Calculated properties

* indium gallium zinc oxide [R3m], substitutional gold impurity at the indium site, ordered model, q = 0, defect density 1e20 cm⁻³, orientational average: r2SCAN + T-matrix and Boltzmann transport (remark: this method missed its lab check; the real, disordered material conducts heat much less well) thermal conductivity (lattice part, 200 K) 32.9 W m-1 K-1, thermal conductivity (lattice part, 400 K) 14.9 W m-1 K-1, thermal conductivity (lattice part, 600 K) 9.61 W m-1 K-1
* 4H-SiC [P63mc], interstitial Zn, 4H polytype, neutral, 1e20 defects/cm³, averaged over directions: HSE06 (partly with r2SCAN force constants) + T-matrix and Boltzmann transport (remark: the same calculation in r2SCAN missed its lab check; from a small supercell, whose images affect the defect strongly) thermal conductivity (lattice part, 200 K) 247 W m-1 K-1, thermal conductivity (lattice part, 400 K) 125 W m-1 K-1, thermal conductivity (lattice part, 600 K) 90.1 W m-1 K-1
* aluminum arsenide, phosphorus in an interstitial position, [defect] = 1×10²⁰ cm⁻³, q = -1, ignoring scattering from mobile carriers: HSE06 (partly with r2SCAN force constants) + T-matrix and Boltzmann transport (remark: the same calculation in r2SCAN missed its lab check on dopants that give free carriers; the defect's scattering is probably a little low; from a small supercell, whose images affect the defect strongly) thermal conductivity (lattice part, 200 K) 38.2 W m-1 K-1, thermal conductivity (lattice part, 400 K) 24.1 W m-1 K-1, thermal conductivity (lattice part, 600 K) 18.2 W m-1 K-1
* gallium nitride, iron in an interstitial position, defect conc. 1E20/cm3, q = +3, 5 unpaired e⁻, directional avg., excl. free-carrier scattering: PBEsol (partly with r2SCAN force constants) + T-matrix and Boltzmann transport (remark: the same calculation in r2SCAN missed its lab check on dopants that give free carriers; the defect's scattering is probably a little low; leaves out scattering by the defect's spin or reorientation) thermal conductivity (lattice part, 200 K) 145 W m-1 K-1, thermal conductivity (lattice part, 400 K) 73.4 W m-1 K-1, thermal conductivity (lattice part, 600 K) 52.1 W m-1 K-1
* carbon [Fd-3m], magnesium in an interstitial position, [defect] = 1×10²⁰ cm⁻³, q = -2, ignoring scattering from mobile carriers: HSE06 (partly with r2SCAN force constants) + T-matrix and Boltzmann transport (remark: the same calculation in r2SCAN missed its lab check on dopants that give free carriers; from a small supercell, whose images affect the defect strongly) thermal conductivity (lattice part, 200 K) 985 W m-1 K-1, thermal conductivity (lattice part, 400 K) 391 W m-1 K-1, thermal conductivity (lattice part, 600 K) 329 W m-1 K-1
* zinc telluride, Te vacancy, [defect] = 1×10²⁰ cm⁻³, q = +2, ignoring scattering from mobile carriers: r2SCAN + T-matrix and Boltzmann transport (remark: this method missed its lab check on dopants that give free carriers; the defect's scattering is probably a little low; a lower structure may have been missed; this charge state may not be the stable one) thermal conductivity (lattice part, 200 K) 8.27 W m-1 K-1, thermal conductivity (lattice part, 400 K) 5.45 W m-1 K-1, thermal conductivity (lattice part, 600 K) 4.11 W m-1 K-1